First-principles data

| Formula | Symmetry | Theory | Mean Bader charge (Sr) [e] | Mean Bader charge (H) [e] | Mean Bader charge (C) [e] | Mean Bader charge (O) [e] |
|---|---|---|---|---|---|---|
| C10H18O10Sr | P-1 | r2SCAN+rVV10 | 1.71 | 0.24 | 0.68 | -1.28 |